First-principles data

Formula, Space group, Case, Method, Remark, log10 of the equilibrium association constant K = [XY]/([X][Y]) in dilute solution at 100 °C (pair and free-solute concentrations per host atom), log10 of the equilibrium association constant K = [XY]/([X][Y]) in dilute solution at 400 °C (pair and free-solute concentrations per host atom)
copper, "Fm-3m, cubic", "substitutional W-F pair (both on Cu sites), 108-atom host supercell", PBEsol on rescaled r2SCAN geometries, "not checked against measurements; only an order of magnitude, with no vibrational entropy", 2.4, 1.3